First-principles data

crystal	case	functional	remark	initial-state energy on the reaction path, measured from the bare neutral site and isolated HF [eV]
regular Hf-O bond near the interface of an amorphous HfO$_{2}$ film on monolayer WS$_{2}$	2.2 Å into the amorphous HfO2 from interface 1, total charge 0, reaction: Hf-O + HF → Hf-F + H-O	r2SCAN+rVV10	one path at one site in one model; the start was held apart, and is no minimum; not checked against measurements	0.11